Calculated properties

1. Hf3N4 in C2/m: r2SCAN hole mass (at 16° from the normal to the bc plane) 0.49 m_e, hole mass (along b) 1.1 m_e, hole mass (at 16° from c) 1.1 m_e
2. Ni5GeO10B2 in Pmc21, no. 26: r²SCAN+U hole mass (along a) 1.1 m_e
3. FrNa2Be6(BO3)5 in C2: r2SCAN hole mass (at 12° from [10−1]) 6.3 m_e, hole mass (at 20° from the normal to the ab plane) 15 m_e, hole mass (along b) 34 m_e
4. C12H13N2O8V in P-1, no. 2: r²SCAN+rVV10 hole mass (at 2° from a) 14 m_e
5. CuAlIBr3 in P1: r²SCAN+rVV10 hole mass (at 3° from [1−10]) 2.7 m_e, hole mass (normal to the ab plane) 10 m_e, hole mass (at 4° from [110]) 17 m_e
6. Al10PdBa3O20 in C2/m, no. 12: r2SCAN hole mass (along c) 1.4 m_e
7. ZrSb4O12 in I4/mmm, no. 139: r2SCAN hole mass (in the ab plane) 5.7 m_e, hole mass (along c) 4.4 m_e
8. ordered SnSe0.5S0.5 in Pmc21, no. 26: r²SCAN+rVV10 hole mass (along a) 0.26 m_e, hole mass (along b) 0.44 m_e, hole mass (along c) 1.1 m_e